Calculated properties

compound	symmetry	theory	result
K2Y2USe6	#12	r2SCAN+rVV10	modulus of the U atomic spin moment with SO coupling 1.86 Bohr magnetons
YMn2Ga2C	P4/mmm	r2SCAN	average Bader volume per Y atom 15.5 Å³; average Bader volume per Mn atom 11.5 Å³; average Bader volume per Ga atom 19.6 Å³; average Bader volume per C atom 12.6 Å³
C9H4Br3N	P21/c	r2SCAN+rVV10	number of electrons in occupied 4p states per Br atom 5.0; VBM-referenced center of mass of the occupied Br 4p partial DOS -2.29 eV
SrNi3Sn2	#12	r2SCAN	enthalpy of formation -0.3 eV/atom